DFT results

We ran r²SCAN+U on the (11-20) facet of Al4BeNiO8 (P6_3mc, hexagonal) and found that its surface energy is 1.87 J/m2.

We ran r2SCAN on the (011) facet of AgCaIO6Sr (P2_1, monoclinic) and found that its surface energy is 0.73 J/m2.

When the (011) facet of CsCuHfSe3 (Cmcm, orthorhombic) is calculated with r2SCAN, the surface energy is 0.37 J/m2.

We ran r2SCAN on the (110) surface of VPt8 (I4/mmm) and found that its surface energy is 1.87 J/m2.

When the (001) facet of IrLiPd3Zn3 (Cmme, orthorhombic) is calculated with r2SCAN, the surface energy is 1.53 J/m2.

When the (311) surface of ZrSb2O7 (C2/c) is calculated with r2SCAN (remark: may be polar), the surface energy is 1.22 J/m2.

We ran r²SCAN+rVV10 on the (150) facet of Ba2InN (Cmcm, orthorhombic) and found that its surface energy is 0.45 J/m2.

We ran r2SCAN on the (110) facet of Mg4N4Ti (Cmcm, orthorhombic) and found that its surface energy is 1.36 J/m2.

When the (40-1) facet of H4MnO5P2 (Cc, monoclinic) is calculated with r²SCAN+U+rVV10, the surface energy is 0.23 J/m2.

We ran r2SCAN on the (001) facet of LiN4TaTi2 (Pmma, orthorhombic) and found that its surface energy is 1.27 J/m2.

When the (02-1) facet of Ge6La5Th3 (P1, triclinic) is calculated with r2SCAN, the surface energy is 1.07 J/m2.

When the (311) facet of Al2CuSc (Fm-3m, cubic) is calculated with r2SCAN, the surface energy is 0.74 J/m2.

When the (114) surface of MgNi2Si2 (I4/mmm) (no spin) is calculated with r2SCAN, the surface energy is 1.41 J/m2.

When the (11-23) facet of Cs3Pd2 (R-3, rhombohedral) is calculated with r2SCAN (remark: perhaps lowered by a distortion), the surface energy is 0.15 J/m2.

When the (01-13) facet of CuN3Ti4Zn (P3m1, trigonal) is calculated with r2SCAN, the surface energy is 1.50 J/m2.

When the (213) facet of Ga16SbY7 (Amm2, orthorhombic) is calculated with r2SCAN, the surface energy is 1.06 J/m2.